First-principles data

Within GGA-PBEsol, Cs2NaMnH6 (space group No. 164) is found to have an atomic volume of 18.5 Å³ per atom. Within r2SCANh, Pb3STeSe (space group No. 12) (+2.4% biaxial strain in the (100) plane) is found to have an atomic volume of 30.8 Å³ per atom.